Calculated properties

- Al substituting for Ru at the Σ7 (321)[-111] symmetric tilt grain boundary in CsCl-type RuAl, substituting on the most open Ru site, one antisite atom per 1.00 nm²: DFT-r2SCAN (remark: not checked against measurements) segregation energy from a substitutional site in bulk RuAl (negative if bound) 0.10 eV
- Ni substituting for Al at the metastable form of the coincidence interface of RuAl(110) with O-terminated α-quartz SiO₂(0001), substitutional on Al (0.5 Å from the interface plane, one solute per 1.26 nm²), 10:6 commensurate cells, misorientation 0°, SiO₂ strains 1.1% and -1%: DFT-r2SCAN (remark: not checked against measurements; an idealized interface, with no sites tried inside the SiO2; the partner has distorted; the clean interface may be only metastable; the host has moments that may be an artifact; the interface was relaxed in a higher electronic state) segregation energy from a substitutional site in bulk RuAl (negative if bound) -0.23 eV
- Si substituting for Ru at the coincidence interface of RuAl(110) with Si-terminated 3C-SiC(111), substituting on the most compressed Ru site, one solute atom per 1.64 nm², matched at 13:20 surface cells, rotated by 16.1°, SiC strained by 0.8% and -1.3%: DFT-r2SCAN (remark: not checked against measurements; an idealized interface, with no sites tried inside the SiC; the host has moments that may be an artifact) segregation energy from a substitutional site in bulk RuAl (negative if bound) 0.27 eV